We ran HSE06 ΔSCF on r2SCAN geometries on Hf on Ga's site next to In on Ga's site in β-Ga2O3 (space group C2/m) (charge +1, on the Ga site with 6 O at 1.94 to 2.07 Å, atom: O with 2 Ga at 1.88 to 2.12 Å, 1 Hf at 2.15 Å and 1 In at 2.19 Å, 2.1 Å from the defect) (remark: such values missed their lab check) and found that its O 1s XPS chemical shift vs. the equivalent site in the defect-free crystal is 0.44 eV and its ΔEB(O 1s) relative to the perfect-crystal O site average is 0.55 eV.